Simulation summary

compound; case; theory; remark; complement of the specularity parameter, 1 - p (0 for specular scattering); (ρ − ρ_bulk)·d per surface of a thick film [μΩ cm nm]
Si-terminated fluorite NiSi2(111) under a thin melt-quenched Si3N4 layer; capping layer with 51 atoms per nm², sample mean (N = 2), cut leaving 0.78 Å from the top plane to the (Ni) plane just below, surface cell A = 151 Å²; PBEsol + Boltzmann transport; "the same calculation in r2SCAN missed its lab check on pure metals; a learned potential made the layer"; 0.756; 21.41